Within hybrid DFT (HSE06), MgHgSe2 (I-42d) (-2% uniaxial strain parallel to [001]) is found to have a theoretical direct band gap of 1.603 eV, a ΔE vs. the undeformed cell of 0.947 meV per atom and a uniaxial stress σ (positive in tension) of -0.527 GPa.

H3F2 (P1) (at 6 GPa) was studied in HSE06+D3(BJ), where its theoretical direct band gap equals 10.86 eV.

Within DFT (LDA), Na4RaP2 (R-3m) is found to have a theoretical direct band gap of 0.589 eV.

YScV2O8 (I-4) (+0.75% biaxial strain in the (001) plane) was studied in hybrid DFT (HSE06), where its theoretical direct band gap equals 4.125 eV.

Within BLYP, Na3As-type sodium phosphide is found to have a theoretical direct band gap of 0.488 eV.

Within hybrid DFT (HSE06), Sr5SSe4 (I4/mmm) (at 3 GPa) is found to have a theoretical direct band gap of 3.042 eV.

Within mTASK, ScGa2AlN4 (P-42m) (biaxial ε∥ = -0.8%, (100) plane) is found to have a theoretical direct band gap of 4.052 eV.

Pb2Cd2S3Te (Pm) (+4.5% strain along [010], no Poisson relaxation) was studied in HISS, where its theoretical direct band gap equals 2.397 eV, its ΔE vs. the undeformed cell equals 10.74 meV per atom and its uniaxial stress σ (positive in tension) equals 2.452 GPa.

Within B3LYP, orthorhombic LaYO3 (Pnma) is found to have a theoretical direct band gap of 6.662 eV.

Within hybrid DFT (HSE06), TiSi3O8 (Pmmm) is found to have a theoretical direct band gap of 2.730 eV.

Within hybrid DFT (HSE06), Li3ClI2 (Imm2) (biaxial ε∥ = -1.5%, (001) plane) is found to have a theoretical direct band gap of 5.228 eV.

KLaTi2O6 (C2/m) (+2% strain along [010], no Poisson relaxation) was studied in DFT (PBEsol), where its theoretical direct band gap equals 3.504 eV.